DFT results

* NbZrN2 in Pmmn: PET-MAD-S 1.6 (machine-learned potential) (remark: without LO-TO splitting) highest optical phonon frequency at Γ 520 cm⁻¹
* In2Sc2S in R-3m, ε = -1.5% along [11-20], all other strain components zero: PET-MAD-S 1.6 (machine-learned potential) (remark: without LO-TO splitting) highest optical phonon frequency at Γ 361 cm⁻¹